Relaxed structures from a DFT study of an adlayer of tmeda on Al-terminated Ni2Al3(10-11)

They can include metastable forms and reference structures, such as a clean host or a free molecule. Learned potentials proposed many of the starting structures, and made any amorphous part.

A slab (Al96C36H96N12Ni48), relaxed in rev-vdW-DF2 with the first 80 atoms held:
288
Lattice="14.4624 0 0 -5.5086 13.3723 0 0 0 30" pbc="T T F"
Al 3.022 0.398 6
Al 11.372 2.069 6
Al 5.26 3.741 6
Al -0.852 5.412 6
Al 7.498 7.084 6
Al 1.386 8.755 6
Al 9.737 10.427 6
Al 3.625 12.099 6
Al 5.679 1.039 6.107
Al 8.526 1.554 6.054
Al -0.432 2.711 6.107
Al 2.414 3.226 6.054
Al 7.918 4.382 6.107
Al 10.764 4.897 6.054
Al 1.806 6.054 6.107
Al 4.652 6.569 6.054
Al 10.156 7.725 6.107
Al -1.46 8.24 6.054
Al 4.044 9.397 6.107
Al 6.891 9.912 6.054
Al -2.068 11.068 6.107
Al 0.779 11.583 6.054
Al 6.283 12.74 6.107
Al -5.333 13.255 6.054
Ni 1.365 1.507 7.418
Ni 9.716 3.178 7.418
Ni 3.604 4.85 7.418
Ni -2.508 6.521 7.418
Ni 5.842 8.193 7.418
Ni -0.27 9.864 7.418
Ni 8.081 11.536 7.418
Ni 1.969 13.207 7.418
Ni 10.133 0.478 7.528
Ni 4.022 2.149 7.528
Ni 12.372 3.821 7.528
Ni 6.26 5.492 7.528
Ni 0.148 7.164 7.528
Ni 8.498 8.835 7.528
Ni 2.386 10.507 7.528
Ni -3.725 12.178 7.528
Al 5.819 0.945 8.839
Al -0.292 2.617 8.839
Al 8.058 4.288 8.839
Al 1.946 5.96 8.839
Al 10.296 7.631 8.839
Al 4.184 9.303 8.839
Al -1.928 10.974 8.839
Al 6.423 12.646 8.839
Al 2.973 0.43 8.892
Al 8.477 1.587 8.946
Al 11.324 2.102 8.892
Al 2.365 3.258 8.946
Al 5.212 3.773 8.892
Al 10.716 4.929 8.946
Al -0.9 5.445 8.892
Al 4.604 6.601 8.946
Al 7.45 7.116 8.892
Al -1.508 8.273 8.946
Al 1.338 8.788 8.892
Al 6.843 9.944 8.946
Al 9.689 10.459 8.892
Al 0.73 11.616 8.946
Al 3.577 12.131 8.892
Al -5.381 13.287 8.946
Ni 10.275 0.383 10.257
Ni 4.163 2.054 10.257
Ni 12.514 3.726 10.257
Ni 6.402 5.397 10.257
Ni 0.29 7.069 10.257
Ni 8.64 8.74 10.257
Ni 2.529 10.412 10.257
Ni -3.583 12.083 10.257
Ni 12.932 1.025 10.366
Ni 6.82 2.696 10.366
Ni 0.708 4.368 10.366
Ni 9.058 6.04 10.366
Ni 2.946 7.711 10.366
Ni -3.166 9.383 10.366
Ni 5.185 11.054 10.366
Ni -0.927 12.726 10.366
Al 2.469 3.181 11.612
Al 10.838 4.849 11.639
Al -1.398 8.206 11.632
Al 6.971 9.861 11.642
Al 0.834 11.52 11.631
Al -5.251 13.204 11.628
Al 5.815 0.947 11.692
Al 8.622 1.499 11.69
Al 11.282 2.136 11.744
Al 5.148 3.79 11.743
Al 1.914 5.97 11.725
Al 4.739 6.504 11.698
Al 7.394 7.157 11.733
Al 4.157 9.324 11.718
Al 3.503 12.16 11.72
Al 2.941 0.469 11.756
Al -0.341 2.647 11.751
Al 8.006 4.335 11.765
Al -0.935 5.486 11.766
Al 10.263 7.672 11.764
Al 1.297 8.805 11.775
Al 9.659 10.482 11.764
Al -2.002 11.005 11.793
Al 6.367 12.696 11.765
Ni 13.139 0.891 13.213
Ni 6.998 2.608 13.184
Ni 0.898 4.186 13.249
Ni 9.254 5.924 13.21
Ni 3.105 7.618 13.19
Ni 5.39 10.949 13.17
Ni 8.02 11.555 13.229
Ni -0.741 12.59 13.223
Ni 1.284 1.558 13.256
Ni 9.62 3.173 13.292
Ni 3.528 4.962 13.307
Ni -2.606 6.558 13.281
Ni 5.716 8.239 13.307
Ni -0.337 9.932 13.271
Ni 1.891 13.337 13.32
Ni -2.938 9.221 13.363
Al 2.884 2.948 14.278
Al -1.055 7.961 14.331
Al 1.161 11.399 14.35
Al 3.759 12.256 14.349
Al 2.987 0.292 14.425
Al 5.481 1.218 14.367
Al 11.334 1.912 14.399
Al 5.398 3.951 14.384
Al 11.067 4.627 14.38
Al -0.855 5.313 14.448
Al 1.676 6.111 14.449
Al 7.421 6.969 14.373
Al 7.197 9.683 14.43
Al 9.8 10.416 14.448
Al -5.068 13.045 14.392
Al 1.44 8.778 14.48
Al 3.971 9.541 14.465
Al -0.44 2.652 14.637
Al 7.983 4.381 14.585
Al 10.073 7.687 14.63
Al 6.37 12.677 14.608
Al 8.599 1.505 14.718
Al 4.695 6.564 14.704
Al -1.96 11.055 14.7
H 1.454 3.922 16.699
H -2.614 8.714 16.731
H 0.106 12.672 16.685
H 13.214 0.759 16.807
H 1.98 2.208 16.769
H 9.015 5.709 16.805
N -0.111 2.535 16.887
H 3.401 4.796 16.898
N 4.502 6.596 16.95
H -2.174 7.001 16.875
H 2.449 7.041 16.933
N 10.22 7.429 16.93
H 3.504 8.443 16.949
H 4.024 12.953 16.928
H 4.023 0.03 16.961
N 8.524 1.428 17.015
H 6.427 1.617 17.005
H 5.163 4.597 17.032
H -0.729 9.286 17.031
H 0.488 0.533 17.072
H 10.611 1.665 17.114
H 9.681 3.189 17.108
H -0.832 4.498 17.103
H 10.737 5.406 17.064
H 6.596 6.5 17.08
H 9.452 9.392 17.072
N -1.446 11.289 17.081
H 2.255 12.824 17.078
C 1.28 2.949 17.188
H 5.911 8.147 17.243
H 12.401 3.235 17.331
C -2.851 7.781 17.259
H 0.491 10.502 17.271
H -3.399 12.026 17.263
C -0.807 12.602 17.297
C 8.646 0.009 17.422
C -0.378 1.148 17.372
H 7.309 3.102 17.366
C 4.305 5.193 17.38
C 9.898 6.05 17.383
C 3.363 7.444 17.405
H 8.268 8.119 17.368
C 9.709 2.164 17.503
C -1.016 3.503 17.539
C 5.773 7.089 17.517
C 7.275 2.021 17.587
C 9.309 8.413 17.552
C -0.529 10.219 17.58
H -3.22 10.336 17.767
C -2.741 11.318 17.789
H 4.566 2.607 18.176
H 5.596 12.124 18.201
H 1.434 3.04 18.275
H 1.34 5.823 18.256
H -2.718 7.903 18.348
H -0.567 12.731 18.366
H 4.202 5.14 18.473
H 5.176 10.433 18.515
H 3.251 13.271 18.513
H 9.754 2.184 18.608
H -0.824 3.533 18.625
H 5.791 6.971 18.616
H 9.507 8.491 18.637
H -2.231 5.551 18.743
H 1.952 0.617 18.81
H -2.61 11.638 18.838
C 13.753 0.968 18.853
H 6.644 4.515 18.937
C 9.558 5.84 18.86
C 3.166 7.657 18.904
H 9.308 4.756 18.967
H 2.426 8.489 18.995
H 1.633 11.334 18.961
C 5.627 11.333 18.966
H 8.044 13.252 19
H 12.805 1.483 19.075
C 7.063 1.756 19.099
H 8.63 6.384 19.101
C -0.593 9.904 19.076
H 6.76 0.706 19.247
H 0.032 8.995 19.245
H 6.691 11.124 19.197
C 4.713 2.379 19.255
C 1.407 6.035 19.332
H -1.62 9.613 19.344
H 4.442 1.323 19.408
H 4.098 8.034 19.355
H 8.011 1.895 19.648
H 0.621 6.786 19.58
C 11.777 5.436 19.734
N 2.742 6.496 19.69
C 1.483 0.623 19.804
N 0.291 1.454 19.805
N 6.064 2.592 19.753
H 4.009 3.003 19.829
N 10.568 6.235 19.844
H 10.704 0.415 19.86
C 6.462 3.98 19.893
H 11.578 4.349 19.901
H 1.179 5.106 19.878
N -0.194 10.993 19.969
C 1.25 11.185 19.98
H 6.257 8.782 20.077
N 4.845 11.743 20.13
H -4.254 12.939 20.083
H 5.679 4.531 20.438
H 7.993 8.563 20.355
H 1.783 10.312 20.418
H 2.215 1.019 20.523
H 7.392 4.03 20.484
H -1.95 5.769 20.483
H 1.508 12.075 20.574
H 4.404 9.785 20.661
C 5.253 13.031 20.658
C 7.038 8.791 20.849
C -0.258 1.558 21.147
H 13.314 2.205 21.14
C 2.825 6.78 21.114
H 6.29 13.046 21.054
C 10.026 6.132 21.192
C 4.691 10.724 21.16
H 9.121 6.747 21.286
H -1.788 10.694 21.307
C -0.69 10.774 21.318
H 3.856 7.057 21.383
H 2.15 7.611 21.428
H 9.758 5.082 21.46
N 7.12 10.095 21.481
H 4.57 13.333 21.47
H 13.909 0.569 21.569
H 6.816 7.975 21.579
H 2.547 5.883 21.688
H 0.491 2.002 21.82
H -0.279 9.846 21.782
H 3.831 11.005 21.799
H 10.769 6.489 21.92
H 9.172 9.917 21.88
H -0.411 11.624 21.958
C 5.868 10.483 22.121
C 8.236 10.153 22.409
H 6.062 11.408 22.689
H 8.322 11.167 22.827
H 5.542 9.719 22.873
H 8.129 9.436 23.257

A slab (Al96C36H96N12Ni48), relaxed in rev-vdW-DF2 with the first 80 atoms held:
288
Lattice="14.4624 0 0 -5.5086 13.3723 0 0 0 30" pbc="T T F"
Al 3.022 0.398 6
Al 11.372 2.069 6
Al 5.26 3.741 6
Al -0.852 5.412 6
Al 7.498 7.084 6
Al 1.386 8.755 6
Al 9.737 10.427 6
Al 3.625 12.099 6
Al 5.679 1.039 6.107
Al 8.526 1.554 6.054
Al -0.432 2.711 6.107
Al 2.414 3.226 6.054
Al 7.918 4.382 6.107
Al 10.764 4.897 6.054
Al 1.806 6.054 6.107
Al 4.652 6.569 6.054
Al 10.156 7.725 6.107
Al -1.46 8.24 6.054
Al 4.044 9.397 6.107
Al 6.891 9.912 6.054
Al -2.068 11.068 6.107
Al 0.779 11.583 6.054
Al 6.283 12.74 6.107
Al -5.333 13.255 6.054
Ni 1.365 1.507 7.418
Ni 9.716 3.178 7.418
Ni 3.604 4.85 7.418
Ni -2.508 6.521 7.418
Ni 5.842 8.193 7.418
Ni -0.27 9.864 7.418
Ni 8.081 11.536 7.418
Ni 1.969 13.207 7.418
Ni 10.133 0.478 7.528
Ni 4.022 2.149 7.528
Ni 12.372 3.821 7.528
Ni 6.26 5.492 7.528
Ni 0.148 7.164 7.528
Ni 8.498 8.835 7.528
Ni 2.386 10.507 7.528
Ni -3.725 12.178 7.528
Al 5.819 0.945 8.839
Al -0.292 2.617 8.839
Al 8.058 4.288 8.839
Al 1.946 5.96 8.839
Al 10.296 7.631 8.839
Al 4.184 9.303 8.839
Al -1.928 10.974 8.839
Al 6.423 12.646 8.839
Al 2.973 0.43 8.892
Al 8.477 1.587 8.946
Al 11.324 2.102 8.892
Al 2.365 3.258 8.946
Al 5.212 3.773 8.892
Al 10.716 4.929 8.946
Al -0.9 5.445 8.892
Al 4.604 6.601 8.946
Al 7.45 7.116 8.892
Al -1.508 8.273 8.946
Al 1.338 8.788 8.892
Al 6.843 9.944 8.946
Al 9.689 10.459 8.892
Al 0.73 11.616 8.946
Al 3.577 12.131 8.892
Al -5.381 13.287 8.946
Ni 10.275 0.383 10.257
Ni 4.163 2.054 10.257
Ni 12.514 3.726 10.257
Ni 6.402 5.397 10.257
Ni 0.29 7.069 10.257
Ni 8.64 8.74 10.257
Ni 2.529 10.412 10.257
Ni -3.583 12.083 10.257
Ni 12.932 1.025 10.366
Ni 6.82 2.696 10.366
Ni 0.708 4.368 10.366
Ni 9.058 6.04 10.366
Ni 2.946 7.711 10.366
Ni -3.166 9.383 10.366
Ni 5.185 11.054 10.366
Ni -0.927 12.726 10.366
Al 4.73 6.546 11.621
Al -1.385 8.198 11.626
Al 6.945 9.865 11.622
Al 0.851 11.537 11.617
Al -5.271 13.186 11.626
Al 2.9 0.465 11.719
Al 8.62 1.493 11.674
Al 11.278 2.149 11.747
Al -0.3 2.612 11.68
Al 2.519 3.173 11.694
Al 8.062 4.288 11.684
Al 10.856 4.843 11.699
Al 1.928 5.982 11.708
Al 10.276 7.646 11.719
Al 5.737 0.974 11.778
Al 5.174 3.831 11.755
Al -0.944 5.485 11.758
Al 7.426 7.141 11.803
Al 1.295 8.806 11.765
Al 4.141 9.352 11.786
Al 9.643 10.466 11.759
Al -1.966 11.012 11.754
Al 3.545 12.144 11.765
Al 6.353 12.666 11.779
Ni 6.956 2.562 13.137
Ni 13.108 0.872 13.197
Ni 0.842 4.253 13.16
Ni 9.219 5.908 13.227
Ni 3.156 7.589 13.233
Ni -2.941 9.278 13.22
Ni 8.041 11.608 13.245
Ni 1.941 13.266 13.214
Ni 1.304 1.627 13.307
Ni 9.608 3.267 13.328
Ni 3.462 4.876 13.301
Ni -2.635 6.558 13.299
Ni 5.752 8.235 13.288
Ni -0.337 9.934 13.263
Ni -0.698 12.574 13.267
Ni 5.43 10.912 13.367
Al 3.184 0.57 14.349
Al 5.034 6.236 14.307
Al -1.132 8.018 14.348
Al 7.314 9.661 14.303
Al 1.216 11.358 14.335
Al -4.926 13.068 14.35
Al 11.292 1.96 14.392
Al -0.617 2.77 14.362
Al 5.102 3.492 14.415
Al 7.669 4.437 14.372
Al -0.906 5.365 14.433
Al 1.656 6.121 14.421
Al 10.055 7.817 14.442
Al 1.427 8.748 14.448
Al 9.842 10.467 14.437
Al 7.521 7.061 14.538
Al 3.766 12.203 14.45
Al 8.65 1.469 14.557
Al -2.027 11.105 14.633
Al 5.815 0.953 14.654
Al 2.428 3.218 14.713
Al 10.915 4.765 14.668
Al 4.038 9.387 14.668
Al 6.449 12.727 14.697
H 14.055 0.67 16.666
H 4.465 6.795 16.745
H 2.752 7.318 16.658
H 6.202 8.772 16.716
H 7.28 10.651 16.741
H 0.063 11.885 16.696
H 0.129 2.834 16.83
H -2.081 6.205 16.807
H 8.771 4.086 16.916
H 0.484 4.569 16.948
N 10.719 4.918 16.913
H 8.828 5.877 16.874
H -1.739 8.812 16.917
H -3.374 9.528 16.943
H 0.141 10.13 16.944
N -1.791 10.926 16.916
H 1.947 1.222 16.992
N 2.18 3.305 16.973
H 4.03 4.303 16.994
N 4.124 8.869 16.98
H 8.731 11.602 16.973
N 6.948 12.726 16.991
H 10.787 2.825 17.064
H 10.836 7.001 17.109
H -3.575 12.024 17.078
H 2.604 5.321 17.206
C 3.711 7.476 17.177
H 4.987 11.973 17.185
H 3.617 1.788 17.253
C 0.769 3.576 17.331
H 12.365 3.641 17.264
C 9.289 4.976 17.305
H 2.149 9.505 17.255
C -2.351 9.624 17.344
C -0.355 11.049 17.293
C 7.691 11.491 17.309
H -2.083 12.963 17.325
H 10.642 0.334 17.42
C 13.259 0.527 17.424
H 12.613 1.412 17.353
C 11.448 6.129 17.396
C 2.562 1.981 17.498
C 11.295 3.697 17.507
C 3.06 4.373 17.521
C 5.495 9.076 17.511
H 3.35 10.786 17.478
C -2.577 12.008 17.539
C 5.619 12.745 17.643
C 3.14 9.725 17.676
H 5.607 10.151 17.664
H 6.706 1.195 17.869
H 5.788 2.704 17.86
H 3.598 7.258 18.253
H 0.63 3.526 18.424
H 9.2 4.983 18.401
H -2.356 9.551 18.443
H 7.659 11.265 18.392
C 6.362 2.023 18.51
H 2.398 1.919 18.589
H 11.139 3.692 18.601
H 5.906 7.228 18.559
H -2.66 11.857 18.632
H 0.127 8.709 18.691
H 5.71 12.594 18.732
H -5.266 12.988 18.746
C 13.961 0.427 18.784
H 8.907 1.242 18.765
H 1.257 6.022 18.818
H 9.503 7.454 18.811
C 5.932 8.312 18.762
H 3.146 9.518 18.759
C -0.023 11.372 18.752
H 1.089 11.49 18.805
H 0.08 1.367 18.92
C 11.857 6.176 18.868
H 7.014 8.563 18.907
C 3.354 4.351 19.021
H -2 7.107 18.994
H -0.436 12.362 19.005
N 7.494 2.727 19.065
H -1.917 5.342 19.083
H 6.582 4.598 19.218
H 4.1 5.163 19.207
H 5.663 1.611 19.282
H 3.871 3.414 19.281
H 11.639 1.6 19.426
C 8.542 1.876 19.597
C 0.179 9.143 19.701
H 4.987 10.652 19.729
C 1.58 5.794 19.845
N 10.774 6.122 19.85
C 9.937 7.313 19.811
N -0.51 10.424 19.753
N 13.107 0.184 19.948
H 9.386 2.523 19.889
C 7.115 3.877 19.863
N 2.204 4.48 19.915
N 5.171 8.562 19.986
H 1.253 9.23 19.984
H 10.504 8.237 20.075
H 2.264 6.608 20.18
C 12.295 1.346 20.269
H 8.017 4.375 20.253
H 7.314 0.311 20.431
H -0.302 8.44 20.399
H 12.917 2.244 20.506
H 0.687 5.81 20.49
H 9.107 7.203 20.526
C 5.341 9.924 20.471
C 8.174 0.926 20.746
H 6.46 3.626 20.727
H 5.385 6.58 20.658
H 6.407 10.162 20.701
H 9.025 0.213 20.905
H 8.965 12.242 20.853
C 5.545 7.607 21.019
H 11.658 1.127 21.139
C -0.425 10.99 21.089
H -0.997 11.929 21.136
C 8.402 13.157 21.093
H 11.884 4.97 21.213
C 11.304 5.905 21.186
H 2.991 3.14 21.33
C 2.577 4.158 21.284
H 6.615 7.703 21.319
H 0.179 0.571 21.398
H 4.751 10.064 21.389
H 0.626 11.205 21.396
H -2.492 6.735 21.524
H 3.34 4.859 21.697
H -0.853 10.286 21.819
H 1.688 4.203 21.931
H 10.476 5.822 21.907
H 4.924 7.762 21.914
N 7.808 1.593 21.993
H 9.392 2.987 21.958
H 7.748 12.947 21.951
H 6.264 0.246 22.441
C 8.941 2.242 22.628
C 7.161 0.672 22.911
H 9.736 1.514 22.92
H 2.319 13.201 23.213
H 8.607 2.764 23.537
H 6.855 1.205 23.823

A slab (Al96C36H96N12Ni48), relaxed in rev-vdW-DF2 with the first 80 atoms held:
288
Lattice="14.4624 0 0 -5.5086 13.3723 0 0 0 30" pbc="T T F"
Al 3.022 0.398 6
Al 11.372 2.069 6
Al 5.26 3.741 6
Al -0.852 5.412 6
Al 7.498 7.084 6
Al 1.386 8.755 6
Al 9.737 10.427 6
Al 3.625 12.099 6
Al 5.679 1.039 6.107
Al 8.526 1.554 6.054
Al -0.432 2.711 6.107
Al 2.414 3.226 6.054
Al 7.918 4.382 6.107
Al 10.764 4.897 6.054
Al 1.806 6.054 6.107
Al 4.652 6.569 6.054
Al 10.156 7.725 6.107
Al -1.46 8.24 6.054
Al 4.044 9.397 6.107
Al 6.891 9.912 6.054
Al -2.068 11.068 6.107
Al 0.779 11.583 6.054
Al 6.283 12.74 6.107
Al -5.333 13.255 6.054
Ni 1.365 1.507 7.418
Ni 9.716 3.178 7.418
Ni 3.604 4.85 7.418
Ni -2.508 6.521 7.418
Ni 5.842 8.193 7.418
Ni -0.27 9.864 7.418
Ni 8.081 11.536 7.418
Ni 1.969 13.207 7.418
Ni 10.133 0.478 7.528
Ni 4.022 2.149 7.528
Ni 12.372 3.821 7.528
Ni 6.26 5.492 7.528
Ni 0.148 7.164 7.528
Ni 8.498 8.835 7.528
Ni 2.386 10.507 7.528
Ni -3.725 12.178 7.528
Al 5.819 0.945 8.839
Al -0.292 2.617 8.839
Al 8.058 4.288 8.839
Al 1.946 5.96 8.839
Al 10.296 7.631 8.839
Al 4.184 9.303 8.839
Al -1.928 10.974 8.839
Al 6.423 12.646 8.839
Al 2.973 0.43 8.892
Al 8.477 1.587 8.946
Al 11.324 2.102 8.892
Al 2.365 3.258 8.946
Al 5.212 3.773 8.892
Al 10.716 4.929 8.946
Al -0.9 5.445 8.892
Al 4.604 6.601 8.946
Al 7.45 7.116 8.892
Al -1.508 8.273 8.946
Al 1.338 8.788 8.892
Al 6.843 9.944 8.946
Al 9.689 10.459 8.892
Al 0.73 11.616 8.946
Al 3.577 12.131 8.892
Al -5.381 13.287 8.946
Ni 10.275 0.383 10.257
Ni 4.163 2.054 10.257
Ni 12.514 3.726 10.257
Ni 6.402 5.397 10.257
Ni 0.29 7.069 10.257
Ni 8.64 8.74 10.257
Ni 2.529 10.412 10.257
Ni -3.583 12.083 10.257
Ni 12.932 1.025 10.366
Ni 6.82 2.696 10.366
Ni 0.708 4.368 10.366
Ni 9.058 6.04 10.366
Ni 2.946 7.711 10.366
Ni -3.166 9.383 10.366
Ni 5.185 11.054 10.366
Ni -0.927 12.726 10.366
Al 2.469 3.181 11.612
Al 10.838 4.849 11.638
Al -1.398 8.206 11.632
Al 6.971 9.861 11.642
Al 0.834 11.52 11.631
Al -5.251 13.204 11.628
Al 5.815 0.947 11.692
Al 8.622 1.499 11.69
Al 11.282 2.136 11.744
Al 5.148 3.791 11.742
Al 1.914 5.97 11.724
Al 4.739 6.504 11.698
Al 7.394 7.157 11.733
Al 4.157 9.324 11.718
Al 3.503 12.16 11.72
Al 2.941 0.468 11.756
Al -0.341 2.647 11.75
Al 8.006 4.335 11.765
Al -0.935 5.486 11.766
Al 10.263 7.672 11.764
Al 1.297 8.805 11.775
Al 9.659 10.482 11.764
Al -2.002 11.005 11.793
Al 6.367 12.696 11.765
Ni 13.139 0.891 13.213
Ni 6.998 2.608 13.184
Ni 0.897 4.186 13.248
Ni 9.254 5.923 13.21
Ni 3.105 7.618 13.189
Ni 5.39 10.949 13.17
Ni 8.02 11.554 13.229
Ni -0.741 12.59 13.223
Ni 1.284 1.558 13.256
Ni 9.62 3.173 13.292
Ni 3.528 4.961 13.307
Ni -2.606 6.558 13.281
Ni 5.716 8.239 13.307
Ni -0.337 9.932 13.271
Ni 1.891 13.337 13.319
Ni -2.938 9.221 13.363
Al 2.884 2.948 14.278
Al -1.054 7.961 14.33
Al 1.161 11.399 14.35
Al 3.759 12.255 14.348
Al 2.988 0.292 14.425
Al 5.481 1.218 14.367
Al 11.334 1.912 14.398
Al 5.398 3.95 14.383
Al 11.068 4.627 14.379
Al -0.855 5.313 14.448
Al 1.675 6.111 14.448
Al 7.421 6.969 14.373
Al 7.197 9.683 14.43
Al 9.8 10.415 14.448
Al -5.068 13.045 14.391
Al 1.441 8.779 14.48
Al 3.971 9.54 14.465
Al -0.44 2.651 14.637
Al 7.983 4.381 14.585
Al 10.074 7.687 14.63
Al 6.37 12.677 14.607
Al 8.599 1.504 14.718
Al 4.695 6.563 14.703
Al -1.961 11.055 14.7
H 1.453 3.921 16.697
H -2.615 8.713 16.731
H 0.106 12.672 16.684
H 13.215 0.757 16.805
H 1.98 2.207 16.767
H 9.017 5.706 16.806
N -0.111 2.533 16.885
H 3.398 4.793 16.892
N 4.501 6.591 16.947
H -2.173 7.001 16.874
H 2.45 7.041 16.927
N 10.22 7.427 16.93
H 4.023 12.953 16.927
H 4.023 0.03 16.959
N 8.524 1.427 17.015
H 6.427 1.616 17.004
H 5.159 4.591 17.028
H 3.508 8.44 16.952
H -0.729 9.286 17.027
H 0.488 0.531 17.069
H 10.611 1.665 17.113
H 9.681 3.189 17.107
H -0.833 4.496 17.102
H 10.74 5.404 17.064
H 6.594 6.491 17.079
H 9.45 9.389 17.072
N -1.447 11.289 17.078
H 2.255 12.824 17.077
C 1.279 2.948 17.186
H 5.912 8.139 17.245
H 12.4 3.232 17.33
C -2.85 7.78 17.259
H 0.49 10.502 17.268
H -3.4 12.026 17.261
C -0.808 12.602 17.296
C 8.646 0.008 17.421
C -0.378 1.147 17.37
H 7.309 3.101 17.364
C 4.301 5.187 17.376
C 9.901 6.048 17.383
C 3.363 7.44 17.403
H 8.269 8.115 17.37
C 9.708 2.163 17.503
C -1.017 3.5 17.538
C 5.772 7.081 17.516
C 7.275 2.02 17.587
C 9.31 8.41 17.552
C -0.53 10.219 17.577
H -3.221 10.336 17.763
C -2.742 11.318 17.787
H 4.565 2.603 18.176
H 1.326 5.828 18.238
H 5.597 12.103 18.181
H 1.433 3.039 18.274
H -2.716 7.902 18.347
H -0.569 12.73 18.365
H 4.197 5.133 18.468
H 5.172 10.415 18.5
H 3.251 13.27 18.512
H 9.754 2.183 18.608
H -0.825 3.53 18.624
H 5.789 6.961 18.615
H 9.509 8.489 18.637
H -2.228 5.551 18.741
H 1.952 0.616 18.809
H -2.611 11.637 18.836
C 13.754 0.966 18.851
H 6.642 4.514 18.933
C 9.561 5.837 18.86
C 3.161 7.646 18.902
C 5.627 11.314 18.948
H 9.312 4.753 18.967
H 2.427 8.483 18.995
H 1.632 11.334 18.958
H 8.045 13.249 18.997
H 12.805 1.481 19.073
C 7.063 1.756 19.099
H 8.633 6.381 19.101
C -0.594 9.903 19.072
H 6.761 0.706 19.247
H 0.031 8.993 19.241
H 6.691 11.102 19.177
C 4.712 2.377 19.255
C 1.39 6.034 19.316
H -1.622 9.612 19.34
H 4.442 1.321 19.41
H 4.094 8.015 19.359
H 8.011 1.895 19.647
H 0.608 6.789 19.563
C 11.782 5.435 19.732
N 2.727 6.484 19.681
H 10.715 0.399 19.838
C 1.483 0.621 19.802
N 0.291 1.453 19.803
N 6.063 2.591 19.752
H 4.009 3.001 19.828
N 10.571 6.233 19.843
C 6.461 3.98 19.891
H 11.584 4.348 19.899
H 1.153 5.104 19.856
N -0.195 10.991 19.967
C 1.248 11.183 19.977
H 6.246 8.762 20.063
N 4.848 11.729 20.112
H -4.253 12.937 20.081
H 7.981 8.535 20.336
H 5.678 4.531 20.435
H 1.782 10.309 20.414
H 2.215 1.018 20.521
H 7.391 4.031 20.481
H -1.946 5.768 20.481
H 4.4 9.774 20.648
H 1.507 12.072 20.572
C 5.262 13.016 20.638
C 7.028 8.769 20.833
H 6.3 13.028 21.032
C -0.259 1.556 21.145
H 13.313 2.203 21.138
C 2.806 6.761 21.106
C 4.692 10.713 21.145
C 10.031 6.129 21.192
H 9.126 6.744 21.287
H -1.789 10.691 21.304
C -0.691 10.771 21.316
H 3.838 7.031 21.381
H 2.135 7.594 21.422
H 4.581 13.323 21.45
H 9.764 5.079 21.46
N 7.118 10.073 21.462
H 13.909 0.567 21.567
H 6.804 7.954 21.565
H 2.52 5.863 21.674
H 0.49 2.001 21.818
H -0.28 9.842 21.778
H 3.835 10.999 21.785
H 10.775 6.486 21.919
H 9.171 9.886 21.855
H -0.412 11.62 21.956
C 5.871 10.469 22.104
C 8.238 10.128 22.387
H 6.07 11.394 22.669
H 8.33 11.142 22.802
H 5.542 9.708 22.858
H 8.13 9.413 23.236
